Computed values

crystal, space group, system, theory, CBM depth below vacuum [eV]
ordered Si0.5Ge0.5, "Pmm2, #25", "(010) face, d_slab = 13.9 Å, hydrogen termination", LDA, 3.4